SnTaTi2 (#225) by LDA (VWN) => D(E) averaged from about 0.2 eV below to about 0.2 eV above E_F 0.807 states/eV per atom, average v_F 3.063 10⁵ m/s